Calculated properties

formula  space group  case  functional  near-Fermi-level density of states (DOS, window half-width ≈ 0.2 eV) [states/eV per atom]  mean Fermi velocity ⟨vF⟩ [10⁵ m/s]
VN  P63mc  at 8 GPa  GGA-PBE  0.459  2.304